Computed values

Task: estimate the r2SCAN meta-GGA result for an O atom (bonded to 1 In and 2 Zn; 3.52 Å from the defect) at an O vacancy (charge +2; the missing O was bonded to 1 In, 1 Ga and 1 Zn; nearest metals In at 2.4 Å, Zn at 2.5 Å, Ga at 3.0 Å, Ga at 3.4 Å and Zn at 3.8 Å) in a-InGaZnO₄ (low density, 4.75 g/cc) (remark: such values missed their lab check; a learned potential made the glass; includes a lasting rearrangement of the glass).
Answer: oxygen-17 quadrupolar coupling C_Q 5.29 MHz and EFG asymmetry parameter η 0.47